Computed values

NbCuSi [P4/nmm], (110) surface by r²SCAN → E_vac − E_F 4.48 eV
LaRhHg [Cmcm, No. 63], (111) surface by r²SCAN → E_vac − E_F 3.43 eV
CaAs₃ [P1̄, No. 2], (010) surface by r2SCAN+rVV10 → E_vac − E_F 3.45 eV
Fe₂Co [I4/mmm, No. 139], (102) surface by r²SCAN → E_vac − E_F 4.46 eV
C15 LaOs₂, (311) surface by r²SCAN → E_vac − E_F 3.22 eV
Sr₄Mo₃O₁₀ [I4/mmm, No. 139], (001) surface by r²SCAN → E_vac − E_F 1.65 eV
ScCdIn₂ [P4/mmm, No. 123], (101) surface by r2SCAN+rVV10 → E_vac − E_F 3.97 eV
Cu₃Be [P4/mmm, No. 123], (103) surface by r²SCAN → E_vac − E_F 4.77 eV